Computed values

Task: estimate the r2SCAN result for ordered KAl$_{0.5}$In$_{0.5}$Te$_2$ (space group I-42m, No. 121).
Answer: electron effective mass 0.36 m_e

Q: What does SevenNet-l3i5 (machine-learned potential) give for intermetallic MgLuCu$_2$ (space group Fm-3m, No. 225)?
A: The lowest optical phonon at the zone centre (negative if imaginary) is 104.3 cm⁻¹.